Simulation summary

Formula  Theory  Result
orthorhombic ZnCl2(010)/trigonal BaSb2O6(11-20) interface  r2SCAN+rVV10 with HSE06 band edges  valence band discontinuity ΔEv (positive if higher in ZnCl2) 0.443 eV; conduction band discontinuity ΔEc (positive if higher in ZnCl2) 1.15 eV
orthorhombic PdS2(001)/orthorhombic BaZnF4(010) interface  r2SCAN+rVV10 with HSE06 band edges  valence band discontinuity ΔEv (positive if higher in PdS2) 3.83 eV; conduction band discontinuity ΔEc (positive if higher in PdS2) -2.43 eV
Fm-3m PbF2(111) on P42/nmc HfO2(101)  r2SCAN+rVV10 with HSE06 band edges  valence band discontinuity ΔEv (positive if higher in PbF2) -0.152 eV; conduction band discontinuity ΔEc (positive if higher in PbF2) -1.03 eV
tetragonal SnO(001)/scheelite-type CaWO4(001) interface  r2SCAN+rVV10 with HSE06 band edges  valence band discontinuity ΔEv (positive if higher in SnO) 3.94 eV; conduction band discontinuity ΔEc (positive if higher in SnO) -1.40 eV
trigonal CuScS2(11-20)/cubic PbS(110) interface  r2SCAN+rVV10 with HSE06 band edges  valence band discontinuity ΔEv (positive if higher in CuScS2) -0.106 eV; conduction band discontinuity ΔEc (positive if higher in CuScS2) 1.30 eV
tetragonal La2Pd2O5(110)/monoclinic Ga2O3(100) interface  r2SCAN+rVV10 with HSE06 band edges  valence band discontinuity ΔEv (positive if higher in La2Pd2O5) 2.10 eV; conduction band discontinuity ΔEc (positive if higher in La2Pd2O5) 0.796 eV
I41/amd CaCrO4(100) on I-42d CuAlTe2(103)  r2SCAN+rVV10 with HSE06 band edges  valence band discontinuity ΔEv (positive if higher in CaCrO4) -2.83 eV; conduction band discontinuity ΔEc (positive if higher in CaCrO4) -1.39 eV
orthorhombic Ge2ON2(110)/cubic BaF2(111) interface  r2SCAN+rVV10 with HSE06 band edges  valence band discontinuity ΔEv (positive if higher in Ge2ON2) 3.26 eV; conduction band discontinuity ΔEc (positive if higher in Ge2ON2) -1.12 eV
cubic SrF2(110)/cuprite Cu2O(110) interface  r2SCAN+rVV10 with HSE06 band edges  valence band discontinuity ΔEv (positive if higher in SrF2) -5.17 eV; conduction band discontinuity ΔEc (positive if higher in SrF2) 1.95 eV
monoclinic HfSe3(001)/cubic CdTe(110) interface  r2SCAN+rVV10 with HSE06 band edges  valence band discontinuity ΔEv (positive if higher in HfSe3) -0.299 eV; conduction band discontinuity ΔEc (positive if higher in HfSe3) -0.764 eV
P-3m1 BaMg2Bi2(10-11) on P63/mmc Na3P(10-11), fit 3  r2SCAN+rVV10 with HSE06 band edges  valence band discontinuity ΔEv (positive if higher in BaMg2Bi2) 0.653 eV; conduction band discontinuity ΔEc (positive if higher in BaMg2Bi2) 0.0660 eV
Cc Ga2Se3(010) on Fd-3m C(110), fit 2  r2SCAN+rVV10 with HSE06 band edges  valence band discontinuity ΔEv (positive if higher in Ga2Se3) 0.590 eV; conduction band discontinuity ΔEc (positive if higher in Ga2Se3) -2.66 eV
tetragonal Ca4Sb2O(001)/tetragonal YPO4(110) interface  r2SCAN+rVV10 with HSE06 band edges  valence band discontinuity ΔEv (positive if higher in Ca4Sb2O) 5.02 eV; conduction band discontinuity ΔEc (positive if higher in Ca4Sb2O) -1.49 eV
tetragonal BaTiO3(100)/tetragonal PdS(001) interface  r2SCAN+rVV10 with HSE06 band edges  valence band discontinuity ΔEv (positive if higher in BaTiO3) -1.95 eV; conduction band discontinuity ΔEc (positive if higher in BaTiO3) 0.456 eV
trigonal CaZn2P2(10-11)/cubic PbTiO3(100) interface  r2SCAN+rVV10 with HSE06 band edges  valence band discontinuity ΔEv (positive if higher in CaZn2P2) 2.42 eV; conduction band discontinuity ΔEc (positive if higher in CaZn2P2) 1.21 eV
P4/nmm SnO(001) on Fm-3m BaTe(100)  r2SCAN+rVV10 with HSE06 band edges  valence band discontinuity ΔEv (positive if higher in SnO) 0.449 eV; conduction band discontinuity ΔEc (positive if higher in SnO) -1.35 eV